{"compound": "orthorhombic Sb2Se3", "space_group": "Pnma", "system": "interstitial Na, with the pure elements as reservoirs", "method": "r²SCAN+rVV10 with HSE06 band edges", "remark": "a lower state may be missing; not checked against measurements", "defect formation enthalpy with the Fermi energy at midgap [eV]": -1.29, "favored charge state for the Fermi level at the gap center [e]": 1}
{"compound": "2H-AlN", "system": "pair made of Hf replacing Al and H in an interstitial position, charge -1, spin 1/2, about C1 symmetry, nucleus: Al with 4 N at 1.88 to 1.95 Å, 3.01 Å from the atom with the most spin", "method": "PBEsol on HSE06 geometries", "remark": "the isotropic part lacks core polarization", "²⁷Al isotropic hyperfine coupling constant [MHz]": 13.3, "²⁷Al dipolar hyperfine coupling b (A_∥ = a_iso + 2b) [MHz]": 7.86}